Calculated properties

Compound, Symmetry, System, Functional, Total magnetic moment per atom [μ_B/atom], experiment
GdN, Fm-3m, at 12 GPa, PBEsol+U, 3.50, GdN (Fm-3m) at ambient pressure: saturation moment per atom = 3.3 μB (0 K)